aqueous [ZnCl2(OH)(H2O)]⁻, tetrahedral, singlet
functional: B3LYP-D4/C-PCM with no outer waters
d(O–H) of the most positively charged hydrogen: 0.972 Å
ZPVE: 99.3 kJ mol⁻¹
Zn coordination number: 4

aqueous [Cd(C3H4N2)(H2O)5]²⁺, octahedral, singlet, ligand bound by 1 ring N, protonated at ring N; ligand, in any protonation state: imidazole
functional: B3LYP-D4/C-PCM with no outer waters
d(O–H) of the most positively charged hydrogen: 0.971 Å
ZPVE: 504.9 kJ mol⁻¹
Cd coordination number: 6

water-solvated [Hf(CHO2)(OH)3(H2O)2] complex, distorted octahedral, singlet, ligand bound by 1 carboxyl O; ligand, in any protonation state: formate
functional: B3LYP-D4/C-PCM with no outer waters
d(O–H) of the most positively charged hydrogen: 0.971 Å
ZPVE: 282.4 kJ mol⁻¹
Hf coordination number: 6

[TiCl(H2O)5]²⁺ dissolved in water, geometry: octahedral, multiplicity: 2
functional: B3LYP-D4/C-PCM with no outer waters
d(O–H) of the most positively charged hydrogen: 0.972 Å
ZPVE: 322.2 kJ mol⁻¹
Ti coordination number: 6

[VO(C2H5NO2)(OH)2(H2O)2]⁺ in aqueous solution, distorted octahedral, singlet, ligand bound by 1 carboxyl O, protonated at amine N; ligand, in any protonation state: glycinate
functional: B3LYP-D4/C-PCM with no outer waters
d(O–H) of the most positively charged hydrogen: 0.971 Å
ZPVE: 427.9 kJ mol⁻¹
V coordination number: 6

water-solvated [Zr(SO3)(OH)2(H2O)4] complex, dodecahedral, singlet, ligand bound by 2 O; ligand, in any protonation state: sulfite
functional: B3LYP-D4/C-PCM with no outer waters
d(O–H) of the most positively charged hydrogen: 0.971 Å
ZPVE: 356.2 kJ mol⁻¹
Zr coordination number: 8

water-solvated [Co(H3SiO4)2(H2O)4] complex, octahedral, quartet, ligand bound by 2 O, protonated at O ×6; ligand, in any protonation state: silicate
functional: B3LYP-D4/C-PCM with no outer waters
d(O–H) of the most positively charged hydrogen: 0.971 Å
ZPVE: 512.4 kJ mol⁻¹
Co coordination number: 6

[SiO(H2SiO4)(OH)2]2- in aqueous media, tetrahedral, singlet, ligand bound by 1 O, protonated at O ×2; ligand, in any protonation state: silicate
functional: B3LYP-D4/C-PCM with no outer waters
d(O–H) of the most positively charged hydrogen: 0.968 Å
ZPVE: 180.5 kJ mol⁻¹
Si coordination number: 4